* AgAsS (Pnma, no. 62), (001) facet, 14.8 Å thick film: PBEsol vacuum work function 4.71 eV
* NiPd₂ (I4/mmm, no. 139), (001) facet, 21.8 Å thick film: HSE06 (remark: doubtful) vacuum work function 4.90 eV
* SrPdIn4 (P21/m), (100) surface, 8.8 Å film: HSE06 vacuum work function 3.32 eV
* LaIn, (110) film, about 14 Å thick: PBEsol vacuum work function 3.20 eV
* AuAl (P63/mcm), (0001) surface, 4.8 Å film: optB88-vdW (remark: doubtful) vacuum work function 4.80 eV
* Rh₂CsAs₂ (I4/mmm, no. 139), (101) facet, 11.5 Å thick film: LDA vacuum work function 4.12 eV
* Ag₃NiHf₂ (P4mm, no. 99), (110) facet, 4.8 Å thick film: AM05 vacuum work function 4.05 eV
* In₂MgSr₈ (Immm, no. 71), (001) facet, 16.1 Å thick film: PBEsol vacuum work function 2.90 eV